Simulation summary

Compound  Symmetry  System  Functional  Remark  Result
monoclinic ZrO2  P21/c  C on O's site next to F on O's site, charge 0, spin 1/2, on the O site with 4 Zr at a mean 2.21 Å and the O site with 3 Zr at a mean 2.09 Å, about C1 symmetry, nucleus: Zr with 5 O at 2.03 to 2.30 Å, 1 C at 2.20 Å and 1 F at 2.35 Å, 2.2 Å from the atom with the most spin  PBEsol on HSE06 geometries  this charge is never the stable one; the sign means little, as η is near 1  CQ(⁹¹Zr) -40.2 MHz
rutile GeO2  -  substitutional platinum impurity at the germanium site, charge +1, spin 1/2, about D2h symmetry, nucleus: O with 2 Ge at 1.88 to 1.93 Å and 1 Pt at 1.95 Å, 1.95 Å from the atom with the most spin, mean of 4 alike  HSE06  -  isotropic part of the ¹⁷O hyperfine tensor -5.50 MHz; ¹⁷O anisotropic hfi parameter (A∥ − a)/2 -9.31 MHz; ¹⁷O quadrupole coupling constant 8.74 MHz; η 0.46; Voronoi atomic spin population ρ 0.049 electrons; atomic s spin population ρs (PAW sphere) 0.001 electrons
C  #227  silicon–nitrogen defect pair (Si_C–N_C), charge 0, spin 1/2, about Cs symmetry, nucleus: Si with 1 N at 1.65 Å and 3 C at 1.73 to 1.74 Å, part of the defect, 2.7 Å from the atom with the most spin  r²SCAN on HSE06 geometries  -  Voronoi atomic spin population ρ 0.002 electrons
bare Ga2O3(010) in its β phase  -  ordered monolayer of C6H6O (R-OH → RO* + H*, R = phenyl, H* on a surface anion)  r²SCAN+rVV10 on rev-vdW-DF2 geometries  not checked against measurements; the uncoated surface has a lower, rebuilt form; a small difference, which magnifies errors; at one density or more, includes a rearrangement of the surface  ΔE per added molecule (1.46 → 2.91 molecules/nm², ΔE < 0 favorable) -2.3 eV
amorphous InGaZnO4 with 6.9 OH/nm²  -  band of the Sn-O stretch of O bonded to Ga, In and Sn (mixed with the In-O stretch of O bonded to Ga, In and Sn; Ga-O stretch of O bonded to Ga, In and Sn; one mode per cell) at the reacting site after the step O-SnMe3* + H2O → O-SnMe2(OH)* + CH4 (earlier: SnMe4 binds at O-H and loses Me as CH4), 1.2 nm² cell  rev-vdW-DF2  not checked against measurements; one small patch, and a learned potential made the glass; the product may have lower forms  out-of-plane IR intensity per cell 2.1 km/mol
a-InZnO (In:Zn = 1:2)  -  Zn atom (bonded to 4 O at 1.96 to 2.02 Å), defect-free, quenched sample 6  r2SCAN  such values missed their lab check; a learned potential made the glass  electric quadrupole interaction constant C_Q(⁶⁷Zn) 27.5 MHz; quadrupole asymmetry parameter η 0.32
Ge(100)-2×1 with the dangling bond of every dimer atom saturated by one H  -  etch step (*Ge)Ge(OH)3 + H2O(g) → *GeH + Ge(OH)4(g) (H2O breaking the last Ge-Ge back bond; once the site has reacted with 2 H2O), 1.28 nm² cell  r²SCAN+rVV10  -  Ge-O distance at the transition state (a bond that the reaction forms) 1.96 Å; Ge-H distance at the transition state (a bond that the reaction forms) 3.05 Å; scissile O–H bond length in the transition structure 0.99 Å; TS bond distance of the Ge–Ge bond cleaved in the reaction 3.07 Å
a-InGaZnO (In:Ga:Zn = 2:1:3)  -  In atom (bonded to 5 O; 3.59 Å from the defect) at an O vacancy with one H 2.6 Å away (charge -1; as H on metal; the missing O was bonded to 3 In and 1 Zn; the metals nearest to the vacant site are In at 1.8 Å, Zn at 2.3 Å, In at 2.3 Å, In at 2.6 Å and Zn at 2.8 Å)  r2SCAN  not checked against measurements; a learned potential made the glass; it may ionize in a larger cell; metals trap two of the electrons, and in HSE06 such forms are almost never as stable as charge +1; without the cell's charged background, about 0.2 eV higher per unit of positive charge; with the core hole its sign may differ  ΔEB(In 1s, initial state) with respect to the pristine-film In average 0.29 eV; initial-state In 1s core-level binding energy shift relative to the same atom in the defect-free structure 0.12 eV